Simulation summary

formula & system & functional & remark & result \\
\hline
non-crystalline SiO$_{2}$ with 4.1 surface OH groups per square nanometer & reaction C6H15Si* + H2 → C6H16Si + H* at a full inhibitor layer of butyl(dimethylamino)dimethylsilane (bound by SiMe2(nBu)(NMe2) + H* → SiC6H15* + C2H7N; 2.1 per nm²), lateral cell area 1.45 nm², under 10 Pa of gas & transition-state theory on HSE06-D3(BJ)//r2SCAN+rVV10 & r2SCAN+rVV10 missed its lab check on layers' densities and losses; one patch of a glass that a learned potential made; the slab has a lower form & Arrhenius E$_{a}$ of the reaction from the adsorbed state at 250 °C 2.52 eV; log k (base 10, k in s⁻¹) for the surface reaction from the adsorbed state at 250 °C -13.0; common logarithm of the rate coefficient for the reverse process (per second) at 250 °C -1.0; log10 of the desorption rate constant of the gaseous product in s⁻¹ at 250 °C 12.9; log10 of the reactive sticking probability at 250 °C -27.7 \\
bare W(110) & WOCl4 adsorbed on a full inhibitor layer of butanethiol (bound by BuSH → C4H9S* + ½ H2; 6.1 per nm²), less one molecule per cell,, 1.48 nm² cell & optB88-vdW//r2SCAN+rVV10 & not checked against measurements; it binds more strongly between the inhibitors; the adsorbed precursor is ionized, so this holds only at about one per cell; the reference layer relaxed to a lower form & adsorption energy for molecular (undissociated) adsorption, negative if favorable -1.75 eV \\
clean Cu(100) surface & tetrakis(dimethylamido)hafnium adsorbed on a full inhibitor layer of aniline (bound by aniline → C6H6N* + ½ H2; 3.9 per nm²), less one molecule per cell,, supercell area of 1.01 nm² & transition-state theory on rev-vdW-DF2//r2SCAN+rVV10 & not checked against measurements; with estimated vibrations & k$_{B}$ T² d ln k$_{des}$/dT for molecular desorption at 250 °C 0.82 eV; log10 k$_{des}$ (k$_{des}$ in s⁻¹) for desorption of the intact molecule at 150 °C 9.3; log10 k$_{des}$ (k$_{des}$ in s⁻¹) for desorption of the intact molecule at 250 °C 11.2; log10 k$_{des}$ (k$_{des}$ in s⁻¹) for desorption of the intact molecule at 350 °C 12.5 \\
β-phase Si$_{3}$N$_{4}$ (0001) facet with areal densities [Cl] = 6.0 nm⁻² and [NH] = 6.0 nm⁻² & MoF6 adsorbed, lateral cell area 1.50 nm², under 10 Pa of gas & transition-state theory on optB88-vdW//r2SCAN+rVV10 & not checked against measurements & log₁₀ of the equilibrium fractional surface coverage of the undissociated molecule at 250 °C, reactions excluded -9.1 \\
bare TiN(100) slab & reaction Mo(CO)6 → Mo(CO)5* + CO* at a full inhibitor layer of pyridine (bound by pyridine → C5H4N* + ½ H2; 4.5 per nm²), supercell area of 1.78 nm² & optB88-vdW//r2SCAN+rVV10 & not checked against measurements; from a constrained structure, not a true saddle; its electronic state is in doubt; the inhibitors move aside, over an unknown barrier & surface reaction barrier starting from the adsorbed state 4.42 eV \\
Ru(0001)-(2×2)-O (0.25 ML, hcp sites) & reaction Ru(EtCp)2 → C14H17Ru* + H* (by C-H scission, with the H going to the surface's O; Ru(EtCp)2 = bis(ethylcyclopentadienyl)ruthenium) at a full inhibitor layer of butanethiol (bound by BuSH → C4H9S* + ½ H2; 5.7 per nm²), lateral cell area 1.76 nm², under 10 Pa of gas & transition-state theory on rev-vdW-DF2//r2SCAN+rVV10 & not checked against measurements; from a constrained structure, not a true saddle; the final products' energy is unknown; the inhibitors move aside, over an unknown barrier; with estimated vibrations & log10 of the net rate per site in s⁻¹ at 150 °C, ignoring competing reactions -56.0; log10 of the net rate per site in s⁻¹ at 250 °C, ignoring competing reactions -45.5; log10 of the net rate per site in s⁻¹ at 350 °C, ignoring competing reactions -38.3 \\
clean Pt(111) surface & H2O adsorbed on a full inhibitor layer of ethanol (bound by EtOH → C2H5O* + ½ H2; 4.2 per nm²), lateral cell area 1.67 nm², under 10 Pa of gas & transition-state theory on r2SCAN+rVV10 & this method missed its lab check on layers' densities and losses & log₁₀ of the equilibrium fractional surface coverage of the undissociated molecule at 250 °C, reactions excluded -5.2 \\
non-crystalline HfO$_{2}$ with 6.7 surface OH groups per square nanometer & full inhibitor layer of benzoic acid (bound by PhCOOH + OH* → C7H5O2* + H2O), grafting density 5.0 molecules/nm², 1.19 nm² simulation cell & HSE06-D3(BJ)//r2SCAN+rVV10 & r2SCAN+rVV10 missed its lab check on layers' densities and losses; one patch of a glass that a learned potential made & layer-averaged reaction energy per molecule -0.71 eV \\
clean C54-TiSi$_{2}$(001) & H2O adsorbed on a full inhibitor layer of acetylacetone (enol) (bound by Hacac → C5H7O2* + H*; 2.6 per nm²), supercell area of 1.57 nm² & optB88-vdW//r2SCAN+rVV10 & r2SCAN+rVV10 missed its lab check on layers' densities and losses; includes a rearrangement of the surface; the slab has a lower form & adsorption energy for molecular (undissociated) adsorption, negative if favorable -0.45 eV \\
model of the native oxide film on cobalt, wurtzite CoO(0001) with bridging OH at a surface density of 5.7 nm⁻² & reaction Ru(PhEt)(Et-chd) → Ru(PhEt)* + Et-chd (Ru(PhEt)(Et-chd) = (1-ethyl-1,4-cyclohexadiene)(ethylbenzene)ruthenium), lateral cell area 1.40 nm², under 10 Pa of gas & transition-state theory on rev-vdW-DF2//r2SCAN+rVV10 & not checked against measurements; this method nearly closes the oxide's gap & activation energy from the local Arrhenius slope for gaseous product desorption at 250 °C 0.52 eV; log10 of the desorption rate constant of the gaseous product in s⁻¹ at 250 °C 11.7 \\
clean Co(0001) surface & tricarbonyl(1,3-cyclohexadiene)ruthenium adsorbed, supercell area of 0.84 nm² & r2SCAN+rVV10 & - & adsorption energy for molecular (undissociated) adsorption, negative if favorable -2.82 eV \\
non-crystalline InGaZnO$_{4}$ with 6.9 surface OH groups per square nanometer & bis(ethylcyclopentadienyl)ruthenium adsorbed on a full inhibitor layer of aniline (bound by aniline + OH* → C6H6N* + H2O; 4.3 per nm²), supercell area of 1.16 nm² & r2SCAN+rVV10 & one patch of a glass that a learned potential made; the slab has a lower form & shortest H(molecule)–H(inhibitor) distance 2.08 Å; z-position of the precursor Ru relative to the top heavy atom of the undisturbed layer 1.7 Å; net Bader charge of the adsorbed molecule -0.01 e \\
native-oxide model for ruthenium consisting of a disordered RuO$_{2}$ layer on Ru(0001) with 3.8 OH per square nanometre & H2O adsorbed on a full inhibitor layer of (dimethylamino)trimethylsilane (bound by SiMe3(NMe2) + H* → SiC3H9* + C2H7N; 2.5 per nm²), lateral cell area 1.57 nm², under 10 Pa of gas & transition-state theory on rev-vdW-DF2//r2SCAN+rVV10 & r2SCAN+rVV10 missed its lab check on layers' densities and losses; its electronic state is in doubt; one patch of a glass that a learned potential made & log₁₀ of the equilibrium fractional surface coverage of the undissociated molecule at 250 °C, reactions excluded -6.0 \\
Si(100)-(2×1), with one H on each dimer atom, carrying the product of Si-H* + MoO2Cl2 → Si-MoO2Cl* + HCl (with one of its O inserted into a bond of the surface) & reaction MoOCl(μ-O)* + H2 → MoHCl(OH)(μ-O)*, 1.18 nm² cell, gas at 10 Pa & transition-state theory on optB88-vdW//r2SCAN+rVV10 & not checked against measurements; a barrierless path may exist; a spin crossing wasn't calculated; a structure isn't fully relaxed; its electronic state is in doubt; the path was followed in a higher electronic state; the precursor's own reaction is doubtful & log10(forward TOF / s⁻¹) at 250 °C, without the back reaction -8.0 \\
amorphous MoO3 with 4.1 OH per nm² (a model of molybdenum's native oxide) & reaction O-H* + Ru(tmm)(CO)3 → O-Ru(CO)3(tmm·H)* (Ru(tmm)(CO)3 = tricarbonyl(trimethylenemethane)ruthenium) at a full inhibitor layer of aniline (bound by aniline + OH* → C6H6N* + H2O; 2.7 per nm²), less one molecule per cell,, 1.46 nm² cell, gas at 10 Pa & transition-state theory on HSE06-D3(BJ)//r2SCAN+rVV10 & not checked against measurements; a structure isn't fully relaxed; from a constrained structure, not a true saddle; one patch of a glass that a learned potential made; with estimated vibrations & common logarithm of the rate coefficient for the reverse process (per second) at 250 °C 7.4 \\